Formula & Symmetry & System & Method & Remark & Result \\
\hline
(11-20)-oriented cadmium germanium nitride surface & P3m1 & 4.9 Å film & PBEsol & - & mean nearest-neighbor separation 1.896 Å; distance between the top and bottom atomic planes of the slab 3.781 Å; shortest interatomic contact 1.742 Å \\
Sc4InAl2GaN8 & P2/m & Zn substituting for Al, 1 in 4 & r2SCAN & - & substitution energy E_sub 3.54 eV \\
hafnium oxide & P42/nmc & La(Hf) center, 1 in 8 & PBEsol & - & total spin magnetic moment of the cell 0.999 Bohr magnetons; largest single-site spin moment (m_max) 0.086 Bohr magnetons \\
In3NAs2 & P3m1 & S(As) center (site 2 of 2), 12.5% S & LDA & - & DOS within ~0.4 eV of EF 0.123 states/eV per atom \\
indium gallium aluminum oxide In2GaAlO6 & P-6m2 & Al(In) (q = 0) center, 30-atom cell, from the pure elements & WC & doubtful: it includes the strain energy of another functional's geometry & energy of formation -2.55 eV \\
(010)-oriented GeSi5 surface & Imm2 & 11.6 Å film, hydrogen-capped & PBEsol & - & slab thickness between the outermost non-H nuclei 9.677 Å; closest contact distance among atoms other than hydrogen 2.346 Å \\
ordered Ta0.4Nb0.6N & Amm2 & - & PET-MAD-S 1.6 (machine-learned potential) & - & mean atomic volume 10.9 Å³ per atom \\
(10-10)-oriented Zr2AlN MAX phase surface & - & 8.4 Å film & PBEsol & - & work function φ 3.92 eV \\